{"compound": "Li2O", "system": "(311) film, about 14 Å thick, with Cu for the outermost Li", "method": "DFT (r2SCAN)", "conduction band minimum below the vacuum level [eV]": 1.15}
{"compound": "GaAl4As2Sb3", "space_group": "I-4m2", "system": "(100) surface, 4.2 Å film", "method": "DFT (PBEsol)", "conduction band minimum below the vacuum level [eV]": 3.96}
{"compound": "(110) ordered PbSe0.5Te0.5 surface", "space_group": "P2/m", "system": "11.5 Å slab", "method": "DFT (PBEsol)", "conduction band minimum below the vacuum level [eV]": 4.14}
{"compound": "(11-20) PbSnPo2 surface", "space_group": "R-3m", "system": "9.2 Å slab", "method": "DFT (r2SCAN)", "conduction band minimum below the vacuum level [eV]": 3.93}